{"formula": "amorphous InZnO_x (In/Zn = 1/1)", "case": "O atom (neighbours Zn at 1.90 Å (which has 4 O), Zn at 1.96 Å (3 O), In at 2.05 Å (6 O), Zn at 2.29 Å (4 O); 2.52 Å from the defect) at an O vacancy with one H 2.3 Å away (charge -1; as H on metal; the missing O was bonded to 1 In and 3 Zn; the metals nearest to the vacant site are In at 1.9 Å, Zn at 2.0 Å, Zn at 2.2 Å, Zn at 2.2 Å and In at 3.0 Å)", "xc": "LAK ΔSCF on r2SCAN geometries", "remark": "not checked against measurements; a learned potential made the glass; it may ionize in a larger cell; metals trap two of the electrons, and in HSE06 such forms are almost never as stable as charge +1; without the cell's charged background, about 0.2 eV higher per unit of positive charge", "core-level O 1s binding-energy shift (relative to its element's mean in the defect-free film) [eV]": -0.28}